Simulation summary

Q: What does r²SCAN+U give for Ba<sub>2</sub>MnCmO<sub>6</sub> (Fm-3m)?
A: The shortest Mn–O bond length is 1.94 Å, the minimum Cm–O interatomic distance is 2.20 Å and the shortest Ba–O bond length is 2.93 Å.